DFT results

## methylated amorphous SiO2 with 2.8 Si-CH3/nm² and 1.4 OH/nm² (model of SiOCH), bis(ethylcyclopentadienyl)ruthenium adsorbed on a full inhibitor layer of butanoic acid (bound by nPrCOOH + OH* → C4H7O2* + H2O; 0.7 per nm²), 1.45 nm² cell
transition-state theory on ωB97M-V//r2SCAN+rVV10 results
remark: not checked against measurements; one patch of a glass that a learned potential made; the slab may have a lower form; with estimated vibrations
E_a(molecular desorption, 250 °C) in the Arrhenius rate law: 0.67 eV
common logarithm of k_des in s⁻¹ for the molecularly adsorbed species leaving intact at 150 °C: 10.2
common logarithm of k_des in s⁻¹ for the molecularly adsorbed species leaving intact at 250 °C: 11.8
common logarithm of k_des in s⁻¹ for the molecularly adsorbed species leaving intact at 350 °C: 12.8

## amorphous Al2O3 with 7.2 OH per nm², bis(cyclopentadienyl)ruthenium adsorbed, 1.11 nm² cell
transition-state theory on ωB97M-V//r2SCAN+rVV10 results
remark: not checked against measurements; one patch of a glass that a learned potential made; the slab has a lower form
E_a(molecular desorption, 250 °C) in the Arrhenius rate law: 0.85 eV
common logarithm of k_des in s⁻¹ for the molecularly adsorbed species leaving intact at 150 °C: 6.3
common logarithm of k_des in s⁻¹ for the molecularly adsorbed species leaving intact at 250 °C: 8.2
common logarithm of k_des in s⁻¹ for the molecularly adsorbed species leaving intact at 350 °C: 9.5
common logarithm of k_des in s⁻¹ for the molecularly adsorbed species leaving intact at 450 °C: 10.4

## clean (110) surface of tungsten, tetraisopropoxohafnium adsorbed on a full inhibitor layer of (dimethylamino)trimethylsilane (bound by SiMe3(NMe2) → SiC5H14N* + ½ H2; 2.0 per nm²), less one molecule per cell,, 1.48 nm² cell
transition-state theory on rev-vdW-DF2//r2SCAN+rVV10 results
remark: not checked against measurements; with estimated vibrations
E_a(molecular desorption, 250 °C) in the Arrhenius rate law: 0.94 eV
common logarithm of k_des in s⁻¹ for the molecularly adsorbed species leaving intact at 150 °C: 8.6
common logarithm of k_des in s⁻¹ for the molecularly adsorbed species leaving intact at 250 °C: 10.8
common logarithm of k_des in s⁻¹ for the molecularly adsorbed species leaving intact at 350 °C: 12.2

## bare TiN(100), (1-ethyl-1,4-cyclohexadiene)(ethylbenzene)ruthenium adsorbed on a full inhibitor layer of bis(dimethylamino)dimethylsilane (bound by SiMe2(NMe2)2 → SiC4H12N* + C2H6N*; 1.1 per nm²), less one molecule per cell,, 1.78 nm² cell
transition-state theory on r2SCAN+rVV10 results
remark: not checked against measurements; with estimated vibrations
E_a(molecular desorption, 250 °C) in the Arrhenius rate law: 1.22 eV
log10 of the prefactor of molecular desorption in s⁻¹ at 250 °C: 18.3
common logarithm of k_des in s⁻¹ for the molecularly adsorbed species leaving intact at 150 °C: 3.7
common logarithm of k_des in s⁻¹ for the molecularly adsorbed species leaving intact at 250 °C: 6.5
common logarithm of k_des in s⁻¹ for the molecularly adsorbed species leaving intact at 350 °C: 8.4

## clean (0001) surface of ruthenium, isopropoxodimethylaluminium adsorbed on a full inhibitor layer of acetic acid (bound by AcOH → C2H3O2* + ½ H2; 7.6 per nm²), 1.57 nm² cell
transition-state theory on optB88-vdW//r2SCAN+rVV10 results
remark: not checked against measurements; the inhibitors move aside, over an unknown barrier; with estimated vibrations
E_a(molecular desorption, 250 °C) in the Arrhenius rate law: 1.04 eV
common logarithm of k_des in s⁻¹ for the molecularly adsorbed species leaving intact at 150 °C: 7.2
common logarithm of k_des in s⁻¹ for the molecularly adsorbed species leaving intact at 250 °C: 9.6
common logarithm of k_des in s⁻¹ for the molecularly adsorbed species leaving intact at 350 °C: 11.2

## a-HfO2 slab with 6.7 surface OH per nm², butanoic acid adsorbed, 1.19 nm² cell
transition-state theory on HSE06-D3(BJ)//r2SCAN+rVV10 results
remark: not checked against measurements; one patch of a glass that a learned potential made
E_a(molecular desorption, 250 °C) in the Arrhenius rate law: 1.53 eV
common logarithm of k_des in s⁻¹ for the molecularly adsorbed species leaving intact at 150 °C: 0.3
common logarithm of k_des in s⁻¹ for the molecularly adsorbed species leaving intact at 250 °C: 3.7
common logarithm of k_des in s⁻¹ for the molecularly adsorbed species leaving intact at 350 °C: 6.1
common logarithm of k_des in s⁻¹ for the molecularly adsorbed species leaving intact at 450 °C: 7.8

## amorphous Si3N4 with 4.3 NH2 and 4.3 NH per nm², Mo(CO)6 adsorbed on a full inhibitor layer of 1,2,4-triazole (bound by triazole + NH2* → C2H2N3* + NH3; 3.4 per nm²), 1.16 nm² cell
transition-state theory on ωB97M-V//r2SCAN+rVV10 results
remark: not checked against measurements; one patch of a glass that a learned potential made; the slab has a lower form; with estimated vibrations
E_a(molecular desorption, 250 °C) in the Arrhenius rate law: 0.64 eV
common logarithm of k_des in s⁻¹ for the molecularly adsorbed species leaving intact at 150 °C: 8.8
common logarithm of k_des in s⁻¹ for the molecularly adsorbed species leaving intact at 250 °C: 10.3
common logarithm of k_des in s⁻¹ for the molecularly adsorbed species leaving intact at 350 °C: 11.3

## bare Mo(110), HfCl4 adsorbed on a full inhibitor layer of pyridine (bound by pyridine → C5H4N* + ½ H2; 4.6 per nm²), less one molecule per cell,, 1.54 nm² cell
transition-state theory on rev-vdW-DF2//r2SCAN+rVV10 results
remark: not checked against measurements; the inhibitors move aside, over an unknown barrier; with estimated vibrations
E_a(molecular desorption, 250 °C) in the Arrhenius rate law: 1.09 eV
common logarithm of k_des in s⁻¹ for the molecularly adsorbed species leaving intact at 150 °C: 4.1
common logarithm of k_des in s⁻¹ for the molecularly adsorbed species leaving intact at 250 °C: 6.6
common logarithm of k_des in s⁻¹ for the molecularly adsorbed species leaving intact at 350 °C: 8.3